First-principles data

Within r2SCAN, Ti8O15 [C2/m] is found to have an area-weighted mean surface energy from the Wulff construction of 0.94 J/m², a surface area fraction of the dominant form on the equilibrium crystal shape of 32 %, a flatness of the equilibrium crystal habit of 1.11, an elongation of the equilibrium crystal shape of 1.21, a Wadell sphericity of the Wulff polyhedron of 0.87 and an E_form (5 nm NP) of -3.163 eV/atom.

Within r2SCAN, TlTa6Se8 [P-6] is found to have a shear modulus of 53 GPa and a tensile modulus of 133 GPa.

ordered Cs0.5Rb0.5SnP [P3m1] was studied in r2SCAN, where its magnetic moment per atom equals 0.00 μB per atom.

Rb2BaSi2Te2O12 [R-3] was studied in HSE06, where its computed lowest direct bandgap equals 5.31 eV.